First-principles data

(100) trirutile iron(II) tantalate surface, 4.8 Å thick film
functional: AM05
WF: 4.62 eV

CaGe2 (space group P-3m1), (11-20) surface, 18.3 Å film
functional: PBE
remark: doubtful: the k-mesh, or the interpolation on it, may be too coarse
WF: 3.87 eV

CoAg (space group R-3m), (11-20) surface, 9.5 Å film
functional: PBE
WF: 4.19 eV

(001) MnP-type nickel monosilicide surface, 8.3 Å thick film
functional: vdW-DF-cx
WF: 4.59 eV
experiment: NiSi (Pnma): work function 4.82 eV

TiTaC (space group Imma), (110) surface, 8.7 Å film
functional: PBEsol
WF: 4.09 eV

(100) As1 Cu1 Si1 Zr1 surface (space group P4/nmm, No. 129), 7.3 Å thick film
functional: r2SCAN
WF: 4.59 eV

indium (In) (space group P6₃/mmc, No. 194), (0001)-oriented surface, 8.1 Å thick film
functional: LDA
WF: 4.19 eV
experiment: In (tetragonal, I4/mmm): work function 4.12 eV

TaNb3S8 (space group Cmmm), (100) surface, 12.7 Å film
functional: PBEsol
WF: 5.01 eV

(100) Ge2 Hf1 Sc2 Sr1 surface (space group I4mm, No. 107), 6.3 Å thick film
functional: PBE
WF: 3.29 eV

epsilon-Ag3Sn (space group Pmmn), (001) surface, 10.5 Å film
functional: optB88-vdW
WF: 4.36 eV

Co1 Cu1 Si2, (010)-oriented slab, around 11 Å in thickness, indices relative to the ordered structure's axes, outermost Cu exchanged for Au
functional: rev-vdW-DF2
WF: 4.52 eV

Hf2S (space group P63/mmc), (10-10) surface, 11.6 Å film
functional: PBEsol
WF: 3.96 eV

(100) Mo5 Ti1 surface (space group P2/m, No. 10), 5.5 Å thick film
functional: PBE
WF: 3.34 eV

hcp Pd (space group P63/mmc), (10-10) surface, 14.4 Å film
functional: BLYP
remark: doubtful
WF: 4.92 eV
experiment: Pd (Fm-3m): work function 5.1 eV

iron trigallide (FeGa₃) (space group P4₂/mnm, No. 136), (100)-oriented surface, 12.4 Å thick film
functional: vdW-DF-cx
remark: doubtful
WF: 4.32 eV

(112̄0) ordered Hf₀.₅Zr₀.₅N surface (space group P6̄m2, No. 187), 7.9 Å thick film
functional: optB88-vdW
WF: 4.01 eV

(110) Fe5 Ni4 Pt1 surface (space group Pmmm, No. 47), 8.4 Å thick film
functional: r2SCAN
WF: 4.92 eV

(101̄0) N3 Sc2 V1 surface (space group P3̄m1, No. 164), 13.3 Å thick film
functional: r2SCAN+D3(BJ)
WF: 2.93 eV

TaNbC2 (space group P-6m2), (11-20) surface, 9.2 Å film
functional: LDA
WF: 4.40 eV

potarite (PdHg) (space group P4/mmm, No. 123), (110)-oriented surface, 6.3 Å thick film
functional: LDA
WF: 4.85 eV

(001) Al1 As3 Sc2 surface (space group Immm, No. 71), 11.5 Å thick film
functional: PBE
WF: 4.18 eV

(010) MnP-type platinum silicide surface, 9.0 Å thick film
functional: PBEsol
WF: 5.05 eV
experiment: PtSi (Pnma): work function 5.4 eV (300 K)

(010) Ge2 Ir1 Ru1 surface (space group Pmn2₁, No. 31), 17.6 Å thick film
functional: PBE
WF: 4.77 eV

La1 Nd1 Te6 (space group Amm2, No. 38), freestanding sheet, 2L
functional: PBE+D3(BJ)
remark: doubtful
WF: 4.86 eV

Co2 Fe1, (0001)-oriented slab, film thickness ~12 Å, {111}-oriented with respect to the parent cubic axes, Pt in place of the outermost Co
functional: PBE
WF: 5.08 eV

(001) Ni1 Pd1 surface (space group C2/m, No. 12), 17.3 Å thick film
functional: LDA
WF: 5.20 eV

AuCuSn2 (space group Pnnm), (001) surface, 8.7 Å film
functional: SCAN
WF: 4.57 eV

bismuth telluride (Bi₂Te₃), zinc incorporated on the bismuth sublattice in a sheet, doped with 25% zinc
functional: PBEsol+D3(BJ)
remark: doubtful
WF: 5.50 eV

V3B2 (space group P4/mbm), (100) surface, 11.5 Å film
functional: LDA
WF: 4.46 eV

Sr2CuO2Br2 (space group I4/mmm), (100) surface, 8.0 Å film
functional: LDA
WF: 5.22 eV

(010) Ag1 Al2 Ni1 surface (space group C2/m, No. 12), 7.1 Å thick film
functional: vdW-DF
WF: 4.24 eV

Al1 O3 Sc1 (space group P3m1, No. 156), freestanding sheet, 3L
functional: PBE+D3(BJ)
remark: doubtful
WF: 8.75 eV